Calculated properties

When the Al–H complex (Al_{Hf}–H_{i}) in m-HfO2 (net spin moment: 1 μB for charge -1, 0 μB for charge -2, metastable defect configuration for charge -2) is calculated with HSE06 hybrid DFT (remark: one charge is never the lowest (negative U); one charge would lose its carrier to a band; depends on the cell's size), the double acceptor level (2−/−) above Ev is 5.79 eV and the double acceptor level (2−/−) below Ec is -0.07 eV.